{"formula": "a-HfO₂ on a-In₃GaZn₂O₈", "case": "Zn atom (bonded to 4 O at 1.89 to 1.98 Å; 3.9 Å from the defect's centre; 0.3 Å into the amorphous In3GaZn2O8 from the interface) at interstitial O (charge 0; 0.4 Å into the amorphous In3GaZn2O8 from the interface) in a stack", "xc": "HSE06 ΔSCF", "remark": "atoms' shifts narrowly missed their lab check; one small model of the interface", "core-level shift (CLS) of Zn 2p from its mean binding energy inside the pristine (defect-free) amorphous In₃GaZn₂O₈ [eV]": -0.08}
{"formula": "amorphous Ga-Zn oxide (Ga:Zn = 2:1)", "case": "O atom (of a hydroxyl; neighbours Ga at 1.89 Å (which has 4 O), Zn at 2.07 Å (4 O); H at 0.968 Å; 0.97 Å from the defect) at interstitial H (charge -1; as a hydroxyl; nearest metals Ga at 2.4 Å, Zn at 2.6 Å, Zn at 2.7 Å, Zn at 3.1 Å and Ga at 3.2 Å)", "xc": "HSE06 ΔSCF on r2SCAN geometries", "remark": "a learned potential made the glass; metals trap two of the electrons; without the cell's charged background, about 0.2 eV higher per unit of positive charge", "O 1s XPS binding energy shift vs. the mean over O atoms in the defect-free film [eV]": 1.34}
{"formula": "bare Al(111)", "case": "ordered monolayer of the phosphonic acid C12H11O3P (R-PO(OH)2 → RPO3H* + ½ H2, R = biphenyl-4-yl), 4.84 molecules per nm², 2 per cell", "xc": "r2SCAN+rVV10 on rev-vdW-DF2 geometries", "remark": "not checked against measurements", "work function of the surface without the monolayer [eV]": 4.17}
{"formula": "Ta", "sg": "Im3̄m, No. 229", "case": "substitutional V on the Ta site at the 1/2⟨111⟩ screw dislocation, Burgers vector b = 1/2⟨111⟩, ξ = ⟨111⟩, linear defect density of 1 per 8.5 Å", "xc": "RPBE on PBEsol geometries", "remark": "the same calculation in r2SCAN missed its lab check", "dislocation binding energy E_b (E_b > 0 means attraction) [eV]": 0.08}
{"formula": "H_O in a-InSnO (In:Sn = 9:1)", "case": "E_F = E_C, 8 sampled sites capable of trapping electrons", "xc": "DD-PBE0", "remark": "a learned potential made the glass; not checked against measurements", "fraction of sites with stable charge state +1 [%]": 100}
{"formula": "a CuInP2S6-type monolayer of CuGaP2Se6", "case": "relaxed from a polar start, dipole pointing up", "xc": "r2SCAN+rVV10", "remark": "another form is lower than the polar one", "lattice constant a [Å]": 6.317}
{"formula": "alpha-Al2O3", "sg": "R-3c", "case": "Ca on Al's site next to Hf on Al's site, charge -1, spin 1/2, about C3 symmetry, nucleus: O with 2 Al at 1.81 to 1.82 Å, 1 Hf at 2.13 Å and 1 Ca at 2.29 Å, 2.13 Å from the atom with the most spin, mean of 3 alike", "xc": "PBEsol on HSE06 geometries", "isotropic ¹⁷O HFCC [MHz]": -7.56, "A_dip(¹⁷O) (A∥ = A_iso + 2A_dip) [MHz]": -2.60, "¹⁷O quadrupolar coupling constant C_Q [MHz]": -3.15, "Voronoi spin population of the atom [electrons]": 0.034}
{"formula": "ligand substitution in aqueous medium ([Sn(C₃H₂O₄)(OH)₂(H₂O)₂] + C₃H₄O₄ ⇄ [Sn(C₃H₂O₄)₂(H₂O)₂] + 2 H₂O)", "case": "ligand, in any protonation state: malonate", "xc": "ωB97M-V/SMD//B3LYP-D4 with 12 explicit outer waters", "remark": "not checked against measurements, and ωB97M-V/SMD's mean absolute error on binding constants is 2.5 log units", "decadic logarithm of K_eq at 25 °C": 1.7, "standard Gibbs free energy of reaction at 25 °C [kJ mol⁻¹]": -9.8}
{"formula": "individual Y atom on the (100) surface of Pt", "xc": "transition-state theory on RPBE with r2SCAN+rVV10's prefactor", "remark": "the same calculation in r2SCAN+rVV10 missed its lab check on barriers", "hop frequency per pathway in the easiest direction at 25 °C [s⁻¹]": 0.029, "hop frequency per pathway in the easiest direction at 100 °C [s⁻¹]": 18, "hop frequency per pathway in the easiest direction at 250 °C [s⁻¹]": 29000, "hop frequency per pathway in the easiest direction at 400 °C [s⁻¹]": 1.7e+06}
{"formula": "wurtzite AlN", "sg": "P63mc", "case": "B on Al's site next to a vacancy of N, charge +3, Cs symmetry, local vibrational mode: the 2nd highest of 2", "xc": "HSE06 at r2SCAN's lattice", "remark": "may lie within the host's longitudinal optical band", "harmonic wavenumber ν̃ [cm-1]": 980}
{"formula": "amorphous oxide of In and Zn in the atomic ratio 2:1", "case": "O atom (neighbours Zn at 1.88 Å (which has 4 O), In at 2.09 Å (5 O), In at 2.13 Å (6 O); 3.49 Å from the defect) at an O vacancy (charge +2; the missing O was bonded to 3 In; nearest metals In at 2.1 Å, In at 2.5 Å, In at 2.8 Å, Zn at 3.0 Å and Zn at 3.3 Å), 1 eV line broadening, absolute energy scale set by the measured peak of ZnO", "xc": "LAK with a full core hole on r2SCAN geometries", "remark": "not checked against measurements; a learned potential made the glass; includes a lasting rearrangement of the glass", "oxygen K-edge photoabsorption cross section at peak 1 of 4 [Mb]": 0.87, "σ_peak (O K-edge, 2nd of 4 peaks) [Mb]": 0.76, "O K-edge XANES intensity at the top of peak 3 of 4 (as a cross section) [Mb]": 0.44, "σ_abs at the 4th of 4 O K-edge maxima [Mb]": 0.47}
{"formula": "(0001) surface of ruthenium with every fcc hollow occupied by one hydrogen atom", "case": "Si atom (in C8H23N2Si; bonded to 2 H and 2 N, and to 2 Ru of the surface) of reacted SiH2(NEt2)2 (turned into C8H23N2Si (with H from the slab, on Ru)), coverage = 0.63/nm2", "xc": "r2SCAN on r2SCAN+rVV10 geometries", "remark": "other products may be lower", "Bader charge on Si in the ground state [e]": 2.36, "final-state partial charge on Si from Bader analysis, including the charge of the core hole [e]": 1.45, "number of electrons gained by the adsorbate on core-hole formation from Bader analysis, which overestimates the charge transfer": 1.02}